First-principles data

The reaction O-H* + HfCl4 → O-HfCl3* + HCl at a full inhibitor layer of FC6H4NH2 (bound by FC6H4NH2 + OH* → C6H5NF* + H2O; 3.3 per nm²), less one molecule per cell, on amorphous HfO₂ with 6.7 OH/nm² (slab cell with a surface area of 1.19 nm²) was studied in ωB97M-V//r2SCAN+rVV10 (remark: not checked against measurements; one patch of a glass that a learned potential made), where its transition-state energy (relative to the separated reactants) equals -1.27 eV, its activation barrier (from the adsorbed state) equals 1.76 eV, its shift of the transition-state energy by the inhibitor (inhibited less uninhibited surface, each at its best site) equals 0.34 eV, its reaction energy (from the separated reactants to the adsorbed products) equals -1.59 eV and its reaction energy (from the separated reactants to the separated products) equals -1.42 eV. The reaction Ru(tmm)(CO)3 → Ru(tmm)(CO)2* + CO* (Ru(tmm)(CO)3 = tricarbonyl(trimethylenemethane)ruthenium) at a full inhibitor layer of phenol (bound by phenol → C6H5O* + ½ H2; 2.5 per nm²) on bare Ru(0001) (1.57 nm² cell) was studied in rev-vdW-DF2//r2SCAN+rVV10 (remark: not checked against measurements; the inhibitors move aside, over an unknown barrier; the top may be a constrained point on the way into the layer), where its transition-state energy (relative to the separated reactants) equals 0.98 eV and its shift of the transition-state energy by the inhibitor (inhibited less uninhibited surface, each at its best site) equals 4.31 eV.